DFT results

Calculations on Cs2AgSbBr6 double perovskite (Fm-3m) (-3% biaxial strain in the (001) plane, other dimensions held) with GLLB-SC yield a calculated direct gap Eg,dir of 2.489 eV.